{"formula": "BaSrZrTaO6", "sg": "P4/nmm, #129", "case": "+1.5% shear strain between [001] and [110]", "xc": "DFT-HSE06", "electronic density of states near the Fermi level (within about 0.4 eV) [states/eV per atom]": 0.173, "total energy per atom referenced to zero strain [meV per atom]": 0.718, "shear stress σ_s [GPa]": 1.079}
{"formula": "Ba2Pt4Sn3Bi", "sg": "P-4m2, #115", "xc": "PET-OMat-S (machine-learned potential)", "remark": "without LO-TO splitting", "maximum zone-center phonon frequency (no LO-TO splitting) [cm-1]": 156}
{"formula": "beta-RbCuC2", "xc": "SOGGA11", "remark": "doubtful: it relaxed to a cell whose proportions differ from the given one's by over 8%", "bulk modulus B [GPa]": 21}
{"formula": "C18H12P4", "sg": "P-1, #2", "case": "at 2 GPa", "xc": "DFT-r2SCAN", "calculated electronic band gap [eV]": 0.61}
{"formula": "ordered Ba0.5Ca0.5O", "sg": "P4/mmm, #123", "xc": "r2SCAN+rVV10", "calculated electronic band gap [eV]": 2.40}
{"formula": "ordered MoSSe0.5Te0.5", "case": "nanosheet", "xc": "DFT-r2SCAN", "ΔH_f [eV per atom]": -0.73}
{"formula": "FePd3Pt5", "sg": "Imm2, #44", "case": "spins ferromagnetic", "xc": "optB86b-vdW", "remark": "doubtful: it includes the strain energy of another functional's geometry", "ΔH_f [eV per atom]": -0.11}
{"formula": "zinc fluorotitanate", "sg": "Fm-3m, #225", "xc": "LC-ωPBE", "calculated electronic band gap [eV]": 12.34}